[r2SCAN+rVV10] Si(100)-(2×1), with one H on each dimer atom, etch step F2(g) → F (on a further Si and a further Si) + F (on the site's own Si), with the surface's Si-Si parted (the first reaction of F2 near the Si-Si dimer bond of (*Ge)(*Si)(*SiH)SiH; Ge in place of one of the site's Si neighbours), 1.18 nm² cell (remark: not checked against measurements): adsorption energy before reaction (negative if bound) = -0.07 eV, reaction energy (from the separated reactants to the product) = -5.98 eV
[ωB97M-V//r2SCAN+rVV10] hydroxylated (101) surface of α-cristobalite SiO2, 4.9 OH nm⁻², all single silanols, reaction O-WF5* + H2O → O-WF4(OH)* + HF (co-reactant's ligand exchange; following O-H* + WF6 → O-WF5* + HF; the grafted W is bonded to one O of the surface), 1.63 nm² cell (remark: not checked against measurements): adsorption energy before reaction (negative if bound) = -0.68 eV, reaction energy (from the separated reactants to the separated products) = 0.10 eV, reaction energy (from the separated reactants to the separated products, at the best site found) = -0.05 eV, reaction energy (from the separated reactants to the adsorbed products, before desorption) = 0.18 eV, desorption energy of the gaseous product = -0.08 eV